Computed values

Q: What does r²SCAN+rVV10 give for tetragonal ClHRa in P4/nmm, #129?
A: The E$_{f}$ is -1.83 eV atom⁻¹.

Q: What does DFT (r2SCAN) give for monoclinic Y-Cu-Zn compound YCuZn in C2/m, #12?
A: The EFG V$_{zz}$ (Zn) is 3.65 ×10²¹ V/m², the η$_{Q}$(Zn) is 0.28, the abs(C$_{Q}$) for Zn is 10.8 MHz and the highest Zn NQR frequency is 3.19 MHz.

Q: What does DFT (r2SCAN) give for monoclinic Pd-Au-Al compound Pd$_{5}$Au$_{5}$Al$_{2}$ in C2/m, #12?
A: The ε″ (interband, 0.5 eV) is 85, the ε″ (interband, 0.75 eV) is 36, the ε″ (interband, 1 eV) is 28, the ε″ (interband, 1.25 eV) is 21, the ε″ (interband, 1.5 eV) is 17 and the ε″ (interband, 2 eV) is 13.

Task: estimate the DFT (r2SCAN) result for SrMgRhGe2 in I-4m2.
Answer: density of states at the Fermi level 0.65 per eV per atom

Task: estimate the r²SCAN+rVV10 result for cubic GaBi (gallium bismide) in Fm$\bar{3}$m, #225.
Answer: ε′(633 nm) -40 and imaginary part of the dielectric function at 633 nm 16

Q: What does r²SCAN+rVV10 give for CdBi2 in Pnnm?
A: The width of the energy range where the principal components of Re ε differ in sign is 0.00 eV and the mean interband ε″ (800–2500 nm) is 35.

Task: estimate the DFT (r2SCAN) result for rhombohedral AgSScSe in R3m, #160.
Answer: EFG V$_{zz}$ (Se) 2.01 ×10²¹ V/m², η$_{Q}$(Se) 0.00, EFG V$_{zz}$ (S) 4.09 ×10²¹ V/m², η$_{Q}$(S) 0.00, abs(C$_{Q}$) for S 6.86 MHz and highest S NQR frequency 3.43 MHz

Task: estimate the r²SCAN+rVV10 result for rhombohedral antimony(III) selenide.
Answer: bulk/shear modulus ratio 1.61, longitudinal sound velocity 3.33 km/s, transverse speed of sound 1.94 km/s, average acoustic velocity 2.16 km/s, Θ$_{D}$ 213 K and κ$_{min}$ 0.44 W m⁻¹ K⁻¹
As measured, Sb2Se3 (orthorhombic, Pnma) has a Debye temperature of 240 K.

Task: estimate the DFT (r2SCAN) result for orthorhombic Sc-Rh-Au compound Sc$_{6}$RhAu$_{5}$ in Cmmm, #65.
Answer: density of states at the Fermi level 0.60 per eV per atom

Task: estimate the DFT (r2SCAN) result for monoclinic manganese chromium selenide MnCr$_{2}$Se$_{4}$ in C2/m, #12.
Answer: C$_{46}$ -1.4 GPa

Task: estimate the r²SCAN+rVV10 result for orthorhombic NbSe$_{2}$Te$_{6}$W$_{3}$ in Pmm2, #25.
Answer: mean Nb Bader volume 14.4 Å³, mean W Bader volume 16.6 Å³, mean Te Bader volume 30.2 Å³ and mean Se Bader volume 26.2 Å³

Task: estimate the DFT (r2SCAN) result for monoclinic Ba-Pd-Sn compound BaPd$_{2}$Sn$_{3}$ in C2/m, #12.
Answer: average Bader charge of Ba 1.27 e, average Bader charge of Pd -0.78 e and average Bader charge of Sn 0.10 e

Q: What does DFT (r2SCAN) give for tetragonal AsLa$_{5}$Si$_{2}$ in I4/mcm, #140?
A: The E$_{f}$ is -0.87 eV atom⁻¹.

Task: estimate the r²SCAN+U result for NaLiUCl6 in P-31c.
Answer: calculated smallest valence-to-conduction band separation at the same k-point 1.90 eV and calculated band gap in the presence of spin-orbit coupling 1.55 eV

Q: What does r²SCAN + spin-orbit coupling give for tetragonal barium silver indium oxide Ba$_{2}$AgInO$_{4}$ in P4/mmm, #123?
A: The r2SCAN E$_{g}$ w/ SOC is 1.69 eV.

Q: What does DFT (r2SCAN) give for trigonal Br$_{2}$F$_{6}$NbTl$_{3}$ in P$\bar{3}$m1, #164?
A: The energy offset between the first and second valence bands is 1.24 eV.

Task: estimate the DFT (r2SCAN) result for WCrB2 in Amm2 (remark: metallic, and in good metals electrons carry most of the heat).
Answer: bulk/shear modulus ratio 1.41, longitudinal sound velocity 7.13 km/s, transverse speed of sound 4.30 km/s, average acoustic velocity 4.76 km/s, Θ$_{D}$ 668 K and κ$_{min}$ 1.9 W m⁻¹ K⁻¹

Q: What does DFT (r2SCAN) give for LiAsSe2 in Cc?
A: The electron effective mass m$_{e}$* along the b direction is 0.14 m₀, the effective mass of electrons along the crystallographic c axis is 1.0 m₀ and the electron effective mass perpendicular to the bc plane is 3.6 m₀.

Task: estimate the DFT (r2SCAN) result for CaLaPt in Amm2.
Answer: EFG V$_{zz}$ (Ca) -4.06 ×10²¹ V/m², η$_{Q}$(Ca) 0.52, abs(C$_{Q}$) for Ca 4.01 MHz, highest Ca NQR frequency 0.835 MHz, EFG V$_{zz}$ (La) 10.2 ×10²¹ V/m² and η$_{Q}$(La) 0.86

Task: estimate the r²SCAN+U+rVV10 result for monoclinic lead cobalt chloride PbCo$_{2}$Cl$_{6}$ in C2/m, #12.
Answer: mean atomic volume 27.5 Å³/atom

Q: What does DFT (r2SCAN) give for orthorhombic La-Zr-Cu compound La$_{2}$ZrCu in Cmmm, #65?
A: The density of states at the Fermi level is 0.93 per eV per atom.

Task: estimate the r²SCAN+U result for Cs2MnF5 in P4/mmm.
Answer: hole mass parallel to the c-axis 1.0 m₀

Q: What does hybrid DFT (HSE06) give for Tl2BrCl in P4/mmm?
A: The calculated band gap is 2.70 eV.

Task: estimate the DFT (r2SCAN) result for cubic V-Fe-Pt compound VFe$_{4}$Pt in F$\bar{4}$3m, #216.
Answer: bare conduction-electron plasma energy E$_{p}$ 3.68 eV, ħω of the lowest plasmon 20.20 eV, localised surface plasmon Q factor (−ε$_{1}$/ε$_{2}$) for 633 nm light 0.03, α$_{s}$ (opaque sample) 38 %, T$_{lum}$ (film thickness 10 nm) 18 % and mean interband ε″ (800–2500 nm) 51

Task: estimate the DFT (r2SCAN) result for orthorhombic V-Ga-Sn compound V$_{2}$GaSn$_{2}$ in Cmce, #64.
Answer: Fermi-level density of states g(E$_{F}$) in the presence of SOC 0.30 per eV per atom

Task: estimate the r²SCAN + spin-orbit coupling result for triclinic C$_{8}$H$_{8}$O$_{3}$ in P$\bar{1}$, #2.
Answer: r2SCAN E$_{g}$ w/ SOC 2.90 eV

Q: What does hybrid DFT (HSE06) give for triclinic C$_{18}$H$_{26}$Cl$_{2}$N$_{2}$ in P$\bar{1}$, #2?
A: The calculated band gap is 3.37 eV.

Task: estimate the r²SCAN+rVV10 shifted to the HSE06 gap result for triclinic RbS$_{2}$SeSn in P$\bar{1}$, #2.
Answer: long-wavelength refractive index 2.33, ion-clamped dielectric constant 5.43, real part of the complex refractive index at 589 nm 2.52, birefringence in the long-wavelength limit 0.385, double refraction for 589 nm light 0.543 and lowest photon energy with direct absorption coefficient α$_{dir}$ ≥ 1 μm⁻¹ 2.46 eV

Q: What does r²SCAN+rVV10 give for monoclinic C$_{8}$H$_{6}$Br$_{2}$Cl$_{2}$CuN$_{4}$ in P2$_{1}$/c, #14?
A: The a-axis hole mass m$_{h}$,a is 1.0 m₀ and the m$_{h}$* along b is 5.2 m₀.

Q: What does r²SCAN+U give for CrTiO3 in P1?
A: The band-gap shift per unit pressure is -9.2 meV/GPa, the calculated band gap volume deformation potential is 1.96 eV, the calculated volume deformation potential of the minimum direct band gap is 1.35 eV, the logarithmic derivative of the magnetic moment with respect to volume is 0.32 and the bulk modulus is 214 GPa.

Task: estimate the DFT (r2SCAN) result for monoclinic Pd-Cu-Ag compound PdCuAg$_{4}$ in C2/m, #12.
Answer: shortest Ag–Ag distance 2.77 Å, minimum Cu–Ag interatomic distance 2.81 Å and minimum Pd–Cu interatomic distance 2.81 Å

Q: What does r²SCAN+U give for orthorhombic bismuth magnesium nickel oxide BiMg$_{30}$NiO$_{32}$ in Pmmm, #47?
A: The EFG V$_{zz}$ (Bi) is -5.31 ×10²¹ V/m², the η$_{Q}$(Bi) is 0.82, the abs(C$_{Q}$) for Bi is 54.1 MHz, the highest Bi NQR frequency is 8.51 MHz, the EFG V$_{zz}$ (Ni) is 28.5 ×10²¹ V/m² and the η$_{Q}$(Ni) is 0.11.